ωB97X-D3(BJ) run on gaseous IrMeF2⁺, quartet, cation of: difluoro(methyl)iridium finished: zero-point vibrational energy (ZPVE) = 1.114 eV, lowest harmonic frequency = 64 cm-1, maximum harmonic wavenumber ν̃_max = 3201 cm-1
HSE06 ΔSCF on r2SCAN geometries run on anatase titania (I4₁/amd), (v_O + Al_Ti) complex, charge +1, atom: O with 1 Al at 1.85 Å and 2 Ti at 1.92 Å, 1.9 Å from the defect (remark: such values missed their lab check; HSE06 may give another structure) finished: EB(O 1s) − EB(O 1s, perfect crystal) = 0.07 eV
PBE0-D3(BJ)//ωB97X-D3(BJ) run on gas-phase ion-pair formation e⁻ + InMe(SMe) → InMe⁺ + SMe⁻ + e⁻ (remark: not checked against measurements) finished: thermochemical reaction threshold ΔE(0 K) = 7.22 eV
optB88-vdW on rev-vdW-DF2 geometries run on β-Si₃N₄(0001) surface with 6.0 OH/nm² and 6.0 NH/nm², ordered monolayer of the silanetriol C12H12O3Si (O-H* + R-Si(OH)3 → O-Si(OH)2R* + H2O, R = biphenyl-4-yl), coverage 2 molecules nm⁻², 1 per surface cell (remark: this kind of calculation missed its lab check; such changes were mostly too negative; the silanes aren't cross-linked) finished: coating-induced vacuum level shift without band bending = -1.54 eV
scalar-relativistic r2SCAN run on isolated neutral Kr–Re atom pair, lowest-energy state found, separate α and β spatial orbitals finished: N↑ − N↓ at 3.75 Å separation = 5
transition-state theory on optB88-vdW//r2SCAN+rVV10 run on clean Co(0001), reaction Mo(MeCp)(CO)2(NO) → Mo(MeCp)(CO)2* + NO* (Mo(MeCp)(CO)2(NO) = dicarbonyl(methylcyclopentadienyl)(nitrosyl)molybdenum), 0.84 nm² slab cell, gas phase at 10 Pa (remark: r2SCAN+rVV10 missed its lab check on sticking probabilities; a higher saddle may lie on the way; other bonds change too; with estimated vibrations) finished: log k (base 10, k in s⁻¹) for the surface reaction from the adsorbed state at 250 °C = 9.9
one-shot HSE06 on r2SCAN+rVV10 orbitals and geometries run on isolated slab with 5 metal-atom layers built from bulk P21/c HfO₂ in the (1̄11) orientation, 2 H₂O adsorbed on each surface per 44 Å² cell (remark: not checked against measurements; sensitive to the arrangement of H; the k-mesh can miss a band edge) finished: mean IE of the two faces = 7.26 eV, E_vac − E_CBM averaged over both faces = 1.42 eV, calculated energy band gap (counting any surface states) = 5.8 eV
r2SCAN+rVV10 run on H-passivated Si(001)-2×1, reaction GeH3(g) + H* → GeH4(g) (abstraction by a radical) at a surface Si atom, 2.36 nm² surface cell (remark: so low a frequency is only rough) finished: TS imaginary frequency (lower bound) = 131 cm-1